formula  space group  system  theory  energy of the first inflection in the oxygen K-edge XANES in the full core-hole (FCH) approximation [eV]  photon energy of the first O K-edge NEXAFS peak (FCH) [eV]  O K-edge XANES first-peak cross section (full core hole) [Mb]  O K-edge XANES main peak position with a full core hole [eV]
Sr₆Mn₂Fe₂O₁₃  P4/mmm  element: O, hole: whole  r²SCAN, with a whole hole  529.0  529.6  0.528  535.9
Hf₃GeO₈  P4̄3m  element: O, hole: whole  r²SCAN, with a whole hole  532.9  533.3  1.192  533.3